Calculated properties

Task: estimate the HSE06 result for the V4WRu (1 0 0) surface (Cmmm) (4.2 Å film).
Answer: work function φ 4.63 eV

Q: What does r²SCAN give for the (100) surface of NbMoN (P4/nmm) (12.3 Å film)?
A: The work function φ is 3.74 eV.

Q: What does r²SCAN give for the YSc2Sb3 (1 0 0) surface (I4/mmm) (8.4 Å film)?
A: The work function φ is 4.09 eV.

Task: estimate the PBEsol result for the Ca5Pd4Ag (1 0 1) surface (P4/mmm) (10.3 Å film).
Answer: work function φ 3.33 eV

Task: estimate the MS0 result for the (010) surface of SrRh2Bi2 (P21/m) (9.5 Å film).
Answer: work function φ 3.83 eV

Task: estimate the PBEsol result for the Ba4CaAg (1 1 0) surface (P4/mmm) (11.6 Å film).
Answer: work function φ 2.38 eV

Task: estimate the EV93 result for the LaPdGeN (1 0 0) surface (P4/nmm) (7.9 Å film).
Answer: work function φ 2.54 eV

Q: What does HISS give for the YCu4P2 (0 0 1) surface (P42/mnm) (9.4 Å film)?
A: The work function φ is 3.75 eV.

Q: What does LDA give for the (110) surface of Fe3PtNi2 (P4/mmm) (7.3 Å film)?
A: The work function φ is 4.69 eV.

Task: estimate the r²SCAN+SOC result for the (100) surface of Ta2Nb (I4/mmm) (6.6 Å film).
Answer: work function φ 3.93 eV

Q: What does LDA give for the (10-10) surface of TiPd2In (P63/mmc) (3.8 Å film)?
A: The work function φ is 4.63 eV.

Q: What does MS-PBEl give for the (010) surface of TaW4Mo (P21/m) (8.9 Å film)?
A: The work function φ is 4.64 eV.

Q: What does r²SCAN+SOC give for the MgHf2In3 (1 0 0) surface (Cmmm) (6.2 Å film)?
A: The work function φ is 4.14 eV.

Task: estimate the TASK result for the YInSn (11-20) surface (P3m1) (11.4 Å film).
Answer: work function φ 3.72 eV

Q: What does r²SCAN+SOC give for the Ti3MoPt (0 0 1) surface (Cmcm) (8.8 Å film)?
A: The work function φ is 4.45 eV.

Q: What does r²SCAN give for the (10-10) surface of Sc6PdSi2 (P-62m) (6.3 Å film)?
A: The work function φ is 2.96 eV.